Calculated properties

Calculations on CsZnBiBr6 in P312 (on the lattice of CsCdBiBr6) with DFT-r2SCAN yield a mean distance to the nearest neighbour of 2.805 Å and a mean distance from the Zn site to its 6 nearest neighbours of 2.659 Å.